DFT results

RPBE gives an AlMoFe2(110) slab [Fm-3m] (remark: on (110), next to Fe and Mo) a DFT-RPBE N2 dissociation barrier starting from the gas-phase molecule of 0.53 eV, a RPBE activation energy for N2* dissociation of 0.91 eV, a transition-state energy ETS for dissociative adsorption of N2 with the RPBE functional of 0.53 eV and a final-state energy EFS for N2 dissociation (adjacent fragments, RPBE) of 0.04 eV.

the study of a defect in DD-RSH-CAM (with r2SCAN's lattice and size correction) gives C_i in GaAs (gallium arsenide) a DD-RSH-CAM donor transition level below the conduction band minimum of 0.94 eV, a defect acceptor ionization energy EA − EV from DD-RSH-CAM of 1.39 eV and a deepest defect level from the nearest band edge (DD-RSH-CAM) of 0.58 eV.

r²SCAN predicts that Rh4GdSr [F-43m] has a cell volume per atom of 18.3 A^3/atom.

a learned potential, on slabs that it relaxed and DFT didn't predicts that PdTiZr [P4/nmm] has an average surface energy of the equilibrium crystal shape from slabs relaxed with a machine-learned potential rather than DFT of 2.10 J m-2, a Wulff area fraction of the main facet family from slabs relaxed with a machine-learning potential but not with DFT of 39.4 %, a flatness of the Wulff polyhedron based on surface slabs relaxed only with a machine-learned force field of 1.07, an elongation of the Wulff construction from slabs optimized with a machine learning interatomic potential but not with DFT of 1 and a sphericity of the equilibrium crystal shape from slabs relaxed with a machine-learning potential rather than DFT of 0.96.

r²SCAN predicts that AlScB3 [R-3m] has a bulk modulus B of 174 GPa.

GGA-PBEsol gives an Ir2SrGe2(001) slab [I4/mmm] a surface energy σ of 1.02 J m-2.

the study of doping limits (r2SCAN, against HSE06's band edges) predicts that Cu2GeTeS2 [Cc] has a p-type pinning energy relative to the VBM of -0.48 eV, an n-type doping limit below the conduction band minimum of 0.43 eV and a larger of the doping-limit offsets EC − E_lim(n) and E_lim(p) − EV of 0.43 eV.

HSE06 gives Cd3Se2S [Cmc21] a computed direct band gap of 1.79 eV and a computed band gap including spin-orbit coupling of 1.69 eV.

r²SCAN gives PdLaGe [P63/mmc] a formation energy from the elements of -0.99 eV/atom.

QSGW predicts that InBiO4 [Cmmm] has a computed energy band gap of 1.88 eV.

r²SCAN predicts that the (001) surface of Mn7ZnN2 [P4/mmm] (remark: on the MnZn side of (001), next to Mn and Zn) has an E_ads(dissociated H2, adjacent fragments, r2SCAN) of 0.01 eV.

r²SCAN predicts that U2NiC3 [Pnma] has a magnetization M of 0.00 μ_B/atom.

revTPSS gives Ir5Fe [Cmmm] a formation energy from the elements of -0.03 eV/atom.

r2SCAN+rVV10 predicts that SnMg3Y4 [R-3m] has a formation energy from the elements of -0.33 eV/atom.

LDA gives Y2C (diyttrium carbide) [R-3m] an area-weighted mean surface energy from the Wulff construction of 1.06 J m-2, a flatness of the equilibrium crystal shape of 1.47, an equilibrium crystal shape (ECS) elongation of 1, a sphericity (Wulff construction) of 0.88 and an E_form (5 nm NP) of -0.132 eV/atom.

r2SCAN+rVV10 gives SnZr3C [Cmcm] an equilibrium crystal shape (ECS) elongation of 1.01, a flatness of the equilibrium crystal shape of 1.15, a Wulff area fraction of the main facet family of 31 %, an area-weighted mean surface energy from the Wulff construction of 2.01 J m-2, an E_form (5 nm NP) of -0.516 eV/atom and a sphericity (Wulff construction) of 0.93.